Computed values

F solute at the Σ7(213̄0)[0001] STGB in hcp Ru, one solute per 0.61 nm² of boundary area by r2SCAN (remark: this method missed its lab check) -> energy change on moving the solute from a substitutional site in bulk Ru to the most stable segregation site -2.15 eV